{"compound": "Ba₄Ga₅AlO₁₂Te", "space_group": "I-4", "method": "r2SCAN", "density [g/cm³]": 4.38, "energy above competing phases [meV/atom]": 22, "cohesive energy [eV/atom]": 5.24}
{"compound": "Re4NiOs5", "space_group": "Amm2", "method": "r2SCAN", "net magnetic moment [μB/atom]": 0.00}
{"compound": "Ca₆La₆ScGa₆Al₆Hf₆SbO₄₈", "space_group": "P1", "system": "(1-10) surface plane", "method": "r2SCAN", "remark": "may be polar", "surface energy [J/m2]": 1.51}
{"compound": "BaLaAlGeO₆", "space_group": "F-43m", "method": "HSE06", "volume [Å³/atom]": 11.4}
{"compound": "Ba₃BO₄F", "space_group": "I4/mcm", "system": "(100) surface plane", "method": "r2SCAN", "remark": "perhaps lowered by a distortion", "surface energy [J/m2]": 0.54}
{"compound": "MgRu₂Ir₃", "space_group": "Pmn2₁", "method": "r2SCAN", "calculated band gap [eV]": 0.00}
{"compound": "La₂O₂(O₂)", "space_group": "C2/m", "method": "HSE06", "lattice thermal conductivity along a at 300 K by the Boltzmann equation in HSE06 [W/(m K)]": 8.74, "lattice thermal conductivity along b at 300 K by the Boltzmann equation in HSE06 [W/(m K)]": 8.56, "lattice thermal conductivity along c at 300 K by the Boltzmann equation in HSE06 [W/(m K)]": 6.12, "free path beyond which half of the heat is carried at 300 K by the Boltzmann equation in HSE06 [nm]": 28.4, "mean lattice thermal conductivity with one isotope of each element at 300 K by the Boltzmann equation in HSE06 [W/(m K)]": 7.90, "share of the heat-carrying phonons' scattering that is by four-phonon collisions at 300 K by the Boltzmann equation in HSE06 [%]": 4.9}
{"compound": "Cu₃Se₂S₂", "space_group": "I2₁3", "method": "r2SCAN", "bulk modulus [GPa]": 54}
{"compound": "TaZn₂", "space_group": "Fd-3m", "method": "r2SCAN", "density [g/cm³]": 11.86, "energy above competing phases [meV/atom]": -32, "cohesive energy [eV/atom]": 3.76, "states at Fermi level [per eV per atom]": 0.38}
{"compound": "Ta₄V₂C", "space_group": "Fd-3m", "method": "r2SCAN", "remark": "the magnetic order is undecided", "net magnetic moment [μB/atom]": 0.00}
{"compound": "CaLaTiMoO₆", "space_group": "P2₁", "method": "r2SCAN+U", "calculated band gap [eV]": 1.97}
{"compound": "AlBO₃", "space_group": "Pbca", "system": "without spin polarization", "method": "r2SCAN", "density [g/cm³]": 3.69, "cohesive energy [eV/atom]": 6.57}